Crystal; System; Theory; Remark; Result
clean Si(001)-2×1; "band of the As-H stretch of AsH2 bonded to Si (the higher in wavenumber of 2 such; one mode per cell) at the reacting site after the step AsH3(g) → AsH2* + H* (at the two atoms of one dimer (bare Si and bare Sn)), 2.4 nm² cell"; r2SCAN+rVV10; "not checked against measurements; the product may have lower forms"; infrared intensity I⊥ (per cell, field perpendicular to the surface plane) 3.1 km/mol
magnesium oxide; Li-Sc pair (Li(Mg)–Sc(Mg)), charge +1, spin 1/2, about Cs symmetry, nucleus: Mg with 6 O at 2.01 to 2.21 Å, 2.21 Å from the atom with the most spin; PBEsol on HSE06 geometries; "HSE06, which gave the structure, may spread the hole too far; the isotropic part lacks core polarization"; "isotropic hyperfine constant a(²⁵Mg) 2.30 MHz; axial component b of the ²⁵Mg hyperfine tensor (A∥ = A_iso + 2b) -0.34 MHz"